DFT results

| formula | case | functional | remark | Rice-Wang change in cleavage work per impurity atom (negative when embrittling), impurity left in place on cleavage [eV] | work of separation with solute minus that without, per area (solute not moved to another surface site after cleavage) [J/m2] |
|---|---|---|---|---|---|
| Au at the Σ5 (310)[001] symmetric tilt grain boundary in fcc Cu | one solute atom per 0.81 nm² | r²SCAN | only its sign was checked against measurements | 0.09 | 0.02 |